Simulation summary

[PBEsol ΔSCF on r2SCAN+rVV10 geometries] bare m-ZrO2(-111) surface, surface Zr atom (bonded to 6 O and H; 1.3 Å below the adsorbate-free surface's top heavy atom) beside intact adsorbed HfCp(NMe2)3, at a coverage of 0.75/nm² (remark: its lab check passed, but had no case like this; its calibration, in a metal, may not carry over; less sure, as electrons probably drifted into a level that the hole pulls down; less sure for a transition metal in a compound): core-level Zr 3d5/2 binding energy (from the vacuum level of the adsorbate-free surface, calibrated to one measured line) = 186.55 eV